Computed values

LDA+SOC predicts that merenskyite (palladium ditelluride) (strained +3.38% in shear between [1-100] and [0001]) has a mean density of states in a window of roughly ±0.2 eV centred on EF of 0.489 states/eV per atom.